DFT results

a Si vacancy with added 2 H near the interface of pseudomorphic Si0.75Ge0.25 on Si(001) (distance from interface 1 into the Si0.75Ge0.25: 3.4 Å) was studied in HSE (remark: one site in one model), where its net spin magnetic moment in charge state -1 equals 1 μ_B and its largest atomic Hirshfeld spin population, on Si, charge state -1 equals 0.22 μ_B.
the gas-phase ligand-exchange reaction TiBr4 + Ga(CH3)3 → Ti(CH3)Br3 + Ga(CH3)2Br was studied in transition-state theory with Eckart tunneling on PBE0-D3(BJ)//ωB97X-D3(BJ) (remark: not checked against measurements), where its log₁₀ of the second-order rate constant (cm³ molecule⁻¹ s⁻¹) in the infinite-pressure limit at 100 °C equals -16.7, its log₁₀ of the second-order rate constant (cm³ molecule⁻¹ s⁻¹) in the infinite-pressure limit at 200 °C equals -16.4, its log₁₀ of the second-order rate constant (cm³ molecule⁻¹ s⁻¹) in the infinite-pressure limit at 300 °C equals -16.2 and its log₁₀ of the second-order rate constant (cm³ molecule⁻¹ s⁻¹) in the infinite-pressure limit at 400 °C equals -16.0.